DFT results

| compound | symmetry | case | functional | remark | result | measured |
|---|---|---|---|---|---|---|
| B6 Ti2 W1 | #166 | - | AM05 | - | formation energy from the elements -0.88 eV/atom | - |
| cadmium hafnate | #63 | on the lattice of CaHfO3 | MACE-MPA-0 (machine-learned potential) | - | lowest zone-center optical phonon frequency (negative if imaginary) 44.99 cm^-1 | - |
| Ag1 Cu1 In2 Ni2 | #156 | -3% biaxial strain in the (11-20) plane | r2SCAN | doubtful | E_strained − E_unstrained 17.29 meV per atom | - |
| KTlO2 | P63/mmc | - | PBEsol | without LO-TO splitting | highest phonon wavenumber at q = 0 (without LO–TO splitting) 425 cm^-1 | - |
| Ag3Cd | Pm-3m | on the lattice of Ag3In | MS2 | - | calculated electronic band gap 0.00 eV | - |
| barium triselenide | #7 | - | r2SCAN | doubtful: it relaxed to a cell whose proportions differ from the given one's by over 8% | K_0 25 GPa | - |
| beryllium monosulfide | #136 | +4.5% biaxial strain in the (001) plane, other dimensions held | B3PW91 | - | calculated direct band gap 5.639 eV | - |
| Cu2 Ge1 O6 Sn1 | #25 | - | HSE06+D3(BJ) | not the ground state | formation energy from the elements -1.18 eV/atom | - |
| Cr1 Ni1 P1 | #189 | - | PBEsol | - | lowest zone-center optical phonon frequency (negative if imaginary) 153.1 cm^-1 | - |
| Hf2 Se1 Te1 | #74 | - | r²SCAN+D3(BJ) | - | formation energy from the elements -1.00 eV/atom | - |
| Au1 Ca2 P1 | #160 | - | PBEsol | - | formation energy from the elements -0.83 eV/atom | - |
| orthorhombic barium silicide | - | -2% uniaxial strain along [010] | r2SCAN | - | E_strained − E_unstrained 1.989 meV per atom; stress along the uniaxial loading direction (positive for tension) -1.068 GPa | - |
| H6 In1 Y1 | #166 | - | PET-MAD-S 1.6 (machine-learned potential) | without LO-TO splitting | highest phonon wavenumber at q = 0 (without LO–TO splitting) 1477 cm^-1 | - |
| Cu1 In1 Pt1 Ti1 | #216 | on the lattice of TiNiCuIn | PBEsol | without LO-TO splitting | highest phonon wavenumber at q = 0 (without LO–TO splitting) 246 cm^-1 | - |
| aluminium orthovanadate | #216 | +2% biaxial strain in the (001) plane | r2SCAN | - | calculated electronic band gap 3.63 eV | - |
| Mg2IrPtCu4 | I4/mmm | - | PBEsol | - | K_0 156 GPa | - |
| Ag3 F7 Ti1 | #160 | - | DD-RSH-CAM | - | calculated electronic band gap 5.55 eV | - |
| SrCaW2O8 | I-4 | - | SCAN+rVV10 | - | cell volume per atom 13.6 Å³ per atom | - |
| chalcopyrite AgAlSe2 | I-42d | - | PBEsol | - | formation energy from the elements -0.57 eV/atom | - |
| Pd1 Ta2 | #129 | - | PET-OMAD-S (machine-learned potential) | - | K_0 195 GPa | - |
| caesium azide | #166 | - | PET-OMat-S (machine-learned potential) | without LO-TO splitting | highest phonon wavenumber at q = 0 (without LO–TO splitting) 2133 cm^-1 | CsN3 (I4/mcm): highest zone-centre phonon = 2022 cm⁻¹ (azide antisymmetric stretch (nu3), infrared active) |
| InGeCrF6 | P3 | +1.5% uniaxial strain along [11-20], other dimensions held | r²SCAN+rVV10 | - | largest local magnetic moment (spin contribution) 2.515 Bohr magnetons | - |
| Ba1 Cu3 | #166 | - | PET-OMat-S (machine-learned potential) | - | cell volume per atom 21.8 Å³ per atom | - |
| Ir1 Sr1 Zn2 | #160 | -4.5% biaxial strain in the (0001) plane | SevenNet-l3i5 (machine-learned potential) | - | cell volume per atom 21.6 Å³ per atom | - |
| Al1 Mn1 Sn1 | #131 | - | HSE06 | doubtful | formation energy from the elements 0.10 eV/atom | - |
| C2 N1 Nb1 Zr2 | #164 | - | LDA (VWN) | - | mean density of states in a window of roughly ±0.2 eV centred on E_F 0.255 states/eV per atom | - |
| Be1 Mg1 S4 Zn2 | #160 | - | r2SCAN | - | lowest zone-center optical phonon frequency (negative if imaginary) 58.87 cm^-1 | - |
| Ge2 Hf1 Mo1 | #44 | - | PBEsol | without LO-TO splitting | highest phonon wavenumber at q = 0 (without LO–TO splitting) 276 cm^-1 | - |
| La2SeSCl2 | Pmn21 | - | r2SCAN | - | direction-averaged hole mass m_h (harmonic mean) 0.758 m_e; maximum zone-centre vibrational frequency of the computational cell 249.9 cm^-1; ΔH_mix relative to LaSeCl (Pnma) and LaSCl (Pnma) 5.618 meV per atom | - |
| Cl3 Te1 | #8 | at 4 GPa | rVV10 | - | cell volume per atom 25.1 Å³ per atom | - |
| Hf1 Se3 Te1 W1 | #156 | - | r²SCAN+rVV10 | - | formation energy from the elements -0.72 eV/atom | - |
| Au1 Cu1 Sn1 | #139 | +3% uniaxial strain along [110] | PBEsol | - | mean density of states in a window of roughly ±0.2 eV centred on E_F 0.300 states/eV per atom; E_strained − E_unstrained 3.454 meV per atom; stress along the uniaxial loading direction (positive for tension) 1.900 GPa | - |